DFT results

intermediate of H₂F₃⁻-mediated Si-O bond cleavage in Si(CH₃)₂(OH)-OSiH₃, a cluster model of low-k organosilicate glass, in aqueous solution, 3 further explicit waters, etchant at 1 mol/L, associative path; at this point: adduct by B3LYP-D4/C-PCM → Si–O distance to the leaving group 1.846 Å, length of the new Si-F bond 1.819 Å, ∠(new bond, bond to LG) 172 deg
first TS of the aqueous Si(OSiH₃)F₂-OSiH₃ + H₃PO₄ reaction (Si-O bond breaking, cluster model of SiO₂), 6 further explicit waters, etchant at 1 mol/L, associative path; at this point: Si-O forms and 2 H transfers by B3LYP-D4/C-PCM → Si–O distance to the leaving group 1.627 Å, absolute value of the imaginary frequency 141 cm^-1, interatomic distance r(Si-O) for the developing bond 2.278 Å, ∠(incoming group···central atom–leaving group) 81 deg
second transition state in the aqueous cleavage of the Si-O bond of Si(OH)3-OSi(CH3)3 (a cluster model of a silylated oxide or low-k film) by OH⁻, 3 further explicit waters, etchant at 1 mol/L, associative path; at this point: Si-O breaks by B3LYP-D4/C-PCM → Si–O distance to the leaving group 2.268 Å, absolute value of the imaginary frequency 175 cm^-1
second intermediate in the aqueous cleavage of the Si-O bond of Si(OH)3-OB(OH)2 (a cluster model of borosilicate glass) by HF2⁻ with NH4⁺, 3 further explicit waters, etchant at 1 mol/L, its parts already together, associative path; at this point: adduct by B3LYP-D4/C-PCM → Si–O distance to the leaving group 1.983 Å, length of the new Si-F bond 1.677 Å, ∠(new bond, bond to LG) 179 deg
second activated complex formed as F⁻ breaks the Si–O bond of SiF₃-OSi(OH)₃ (a cluster mimicking SiO₂) in aqueous solution, 2 further explicit waters, etchant at 1 mol/L, associative path; at this point: Si-O forms by B3LYP-D4/C-PCM → Si–O distance to the leaving group 1.665 Å, absolute value of the imaginary frequency 71 cm^-1, interatomic distance r(Si-O) for the developing bond 2.847 Å, ∠(incoming group···central atom–leaving group) 79 deg
second transition state in the aqueous cleavage of the Si-O bond of Si(OH)3-OSi(CH3)3 (a cluster model of a silylated oxide or low-k film) by HF, 3 further explicit waters, etchant at 1 mol/L, associative path; at this point: H transfer by B3LYP-D4/C-PCM → Si–O distance to the leaving group 1.796 Å, absolute value of the imaginary frequency 616 cm^-1
transition state in the aqueous cleavage of the Si-O bond of SiH(GeH3)2-OH (a cluster model of SiGe) by H3PO4, 3 further explicit waters, etchant at 1 mol/L, direct path with no adduct; at this point: Si-O forms, Si-O breaks and H transfer by B3LYP-D4/C-PCM → Si–O distance to the leaving group 1.864 Å, absolute value of the imaginary frequency 523 cm^-1, interatomic distance r(Si-O) for the developing bond 2.015 Å, ∠(incoming group···central atom–leaving group) 173 deg
second transition state in the aqueous cleavage of the Si-O bond of Si(OH)3-OH by F⁻, 6 further explicit waters, etchant at 1 mol/L, associative path; at this point: Si-O breaks and 2 H transfers by B3LYP-D4/C-PCM → Si–O distance to the leaving group 2.118 Å, absolute value of the imaginary frequency 172 cm^-1
first intermediate in the aqueous cleavage of the Si-O bond of Si(OH)3-OSi(NH2)3 (a cluster model of silicon oxynitride) by water, 3 further explicit waters, in pure water, associative path; at this point: adduct by B3LYP-D4/C-PCM → Si–O distance to the leaving group 1.646 Å
first intermediate species in the mechanism by which H₂F₃⁻ splits the Si–O linkage of Si(OH)F₂–OSi(OH)₃ (a molecular cluster model of SiO₂) in water, 3 further explicit waters, etchant at 1 mol/L, associative path; at this point: adduct by B3LYP-D4/C-PCM → Si–O distance to the leaving group 1.652 Å
first TS of aqueous Si–O bond scission in the low-k OSG cluster model Si(CH₃)(OH)₂–OSi(OH)₃ by the H₂F₃⁻ anion, 3 further explicit waters, etchant at 1 mol/L, associative path; at this point: Si-F forms and 2 H transfers by B3LYP-D4/C-PCM → Si–O distance to the leaving group 1.645 Å, absolute value of the imaginary frequency 171 cm^-1, interatomic distance r(Si-F) for the developing bond 2.254 Å, ∠(incoming group···central atom–leaving group) 85 deg
fifth transition state in the aqueous cleavage of the Si-O bond of SiF3-OHf(OH)3 (a cluster model of a silicate of Hf) by HF, 3 further explicit waters, etchant at 1 mol/L, associative path; at this point: Si-O breaks by B3LYP-D4/C-PCM → Si–O distance to the leaving group 2.748 Å, absolute value of the imaginary frequency 76 cm^-1
the first intermediate in the aqueous cleavage of the Si-O bond of Si(OH)2-O in the ring Si(OH)2O(SiH2O)3 (a cluster model of SiO2) by two HF, 3 further explicit waters, etchant at 1 mol/L, its parts already together, associative path; at this point: adduct by B3LYP-D4/C-PCM → Si–O distance to the leaving group 1.779 Å, length of the new Si-F bond 1.731 Å, ∠(new bond, bond to LG) 177 deg
the fourth transition state in the aqueous cleavage of the Si-O bond of SiF3-OAl(OH)2(H2O) (a cluster model of a silicate of Al) by HF with H3O⁺, 3 further explicit waters, etchant at 1 mol/L, its parts already together, associative path; at this point: 2 H transfers by B3LYP-D4/C-PCM → Si–O distance to the leaving group 1.814 Å, absolute value of the imaginary frequency 418 cm^-1
second intermediate in the aqueous cleavage of the Si-O bond of SiF3-OTi(OH)3 (a cluster model of a silicate of Ti) by acid hydrolysis with H3O⁺, 3 further explicit waters, etchant at 1 mol/L, associative path; at this point: adduct by B3LYP-D4/C-PCM → Si–O distance to the leaving group 1.679 Å
second intermediate formed when H₂O₂, without breaking its O-O bond, cleaves the Si-O bond of SiF₃-OSi(OH)₃ (cluster model of SiO₂) in water, 3 further explicit waters, etchant at 1 mol/L, associative path; at this point: adduct by B3LYP-D4/C-PCM → Si–O distance to the leaving group 1.704 Å
third transition state for Si–O bond cleavage in Si(OH)F₂-OSiH₃ (SiO₂ cluster model) by HF in water, no further explicit waters, etchant at 1 mol/L, associative path; at this point: Si-O breaks by B3LYP-D4/C-PCM → Si–O distance to the leaving group 2.445 Å, absolute value of the imaginary frequency 54 cm^-1
the intermediate in the aqueous cleavage of the Si-O bond of Si(CH3)(OH)2-OSiH3 (a cluster model of a low-k organosilicate) by acid hydrolysis with H3O⁺, 4 further explicit waters, etchant at 1 mol/L, associative path; at this point: adduct by B3LYP-D4/C-PCM → Si–O distance to the leaving group 1.884 Å
second TS in the H₃O⁺-mediated acidic hydrolysis of the Si-O linkage of Si(OH)F₂-OSiH₃, a SiO₂ cluster, in water, no further explicit waters, etchant at 1 mol/L, associative path; at this point: Si-O breaks and H transfer by B3LYP-D4/C-PCM → Si–O distance to the leaving group 2.588 Å, absolute value of the imaginary frequency 125 cm^-1
first transition state in the aqueous acid hydrolysis of the Si-O bond of Si(OH)₃-OSiH₃ (a cluster model of SiO₂) with H₃O⁺, 6 further explicit waters, etchant at 1 mol/L, associative path; at this point: Si-O forms by B3LYP-D4/C-PCM → Si–O distance to the leaving group 1.662 Å, absolute value of the imaginary frequency 133 cm^-1, interatomic distance r(Si-O) for the developing bond 2.303 Å, ∠(incoming group···central atom–leaving group) 177 deg
IM3 of Si–O bond cleavage by F⁻(aq), SiF₃–OSiH₃ model cluster of SiO₂, 6 further explicit waters, etchant at 1 mol/L, associative path; at this point: adduct by B3LYP-D4/C-PCM → Si–O distance to the leaving group 1.751 Å
first intermediate in the aqueous cleavage of the Si-O bond of Si(OH)2F-OH by HF with HCl, 3 further explicit waters, etchant at 1 mol/L, its parts already together, associative path; at this point: adduct by B3LYP-D4/C-PCM → Si–O distance to the leaving group 1.697 Å
intermediate in the aqueous cleavage of the Si-O bond of Si(OSiH3)3-OSiH3 (a cluster model of SiO2) by F⁻ with NH4⁺, 3 further explicit waters, etchant at 1 mol/L, its parts already together, associative path; at this point: adduct by B3LYP-D4/C-PCM → Si–O distance to the leaving group 1.761 Å, length of the new Si-F bond 1.741 Å, ∠(new bond, bond to LG) 179 deg
the fourth intermediate in the aqueous cleavage of the Si-O bond of SiF3-OGa(OH)2(H2O) (a cluster model of a silicate of Ga) by H3PO4, 3 further explicit waters, etchant at 1 mol/L, associative path; at this point: adduct by B3LYP-D4/C-PCM → Si–O distance to the leaving group 1.805 Å
first transition state in the aqueous cleavage of the Si-O bond of Si(CH3)(OH)2-OSi(OH)3 (a cluster model of a low-k organosilicate) by HF with H3PO4, 3 further explicit waters, etchant at 1 mol/L, its parts already together, associative path; at this point: Si-F forms and H transfer by B3LYP-D4/C-PCM → Si–O distance to the leaving group 1.694 Å, absolute value of the imaginary frequency 180 cm^-1, interatomic distance r(Si-F) for the developing bond 2.134 Å, ∠(incoming group···central atom–leaving group) 172 deg
the intermediate in the aqueous cleavage of the Si-O bond of Si(OSiH3)(OH)2-OSiH3 (a cluster model of SiO2) by acid hydrolysis with H3O⁺, 2 further explicit waters, etchant at 1 mol/L, associative path; at this point: adduct by B3LYP-D4/C-PCM → Si–O distance to the leaving group 1.886 Å
the second intermediate in the aqueous cleavage of the Si-O bond of Si(OH)F2-OSiH3 (a cluster model of SiO2) by acid hydrolysis with H3O⁺, 2 further explicit waters, etchant at 1 mol/L, associative path; at this point: adduct by B3LYP-D4/C-PCM → Si–O distance to the leaving group 1.821 Å
third intermediate in the aqueous cleavage of the Si-O bond of Si(NH2)(OH)2-OSiH3 (a cluster model of silicon oxynitride) by two HF, 3 further explicit waters, etchant at 1 mol/L, its parts already together, associative path; at this point: adduct by B3LYP-D4/C-PCM → Si–O distance to the leaving group 1.897 Å
TS1 for Si-O hydrolysis of Si(OH)F₂-OSiH₃ (SiO₂ cluster model) in water, 6 further explicit waters, in pure water, associative path; at this point: Si-O forms by B3LYP-D4/C-PCM → Si–O distance to the leaving group 1.617 Å, absolute value of the imaginary frequency 157 cm^-1, interatomic distance r(Si-O) for the developing bond 2.289 Å, ∠(incoming group···central atom–leaving group) 83 deg
second intermediate of the Si(OH)₂F–OSi(OH)₃ cluster (modelling SiO₂) during hydrolytic cleavage of its Si–O bond in water, 1 further explicit water, in pure water, associative path; at this point: adduct by B3LYP-D4/C-PCM → Si–O distance to the leaving group 1.942 Å
third intermediate along the aqueous HF etching pathway of SiO₂, modeled as Si-O bond cleavage in the SiF₃-OSiH₃ cluster, 6 further explicit waters, etchant at 1 mol/L, associative path; at this point: adduct by B3LYP-D4/C-PCM → Si–O distance to the leaving group 1.879 Å
second transition state in the aqueous cleavage of the Si-O bond of Si(OSi(OH)3)2(OH)-OSi(OH)3 (a cluster model of SiO2) by water (helped by H3PO4), 3 further explicit waters, etchant at 1 mol/L, associative path; at this point: H transfer by B3LYP-D4/C-PCM → Si–O distance to the leaving group 1.812 Å, absolute value of the imaginary frequency 613 cm^-1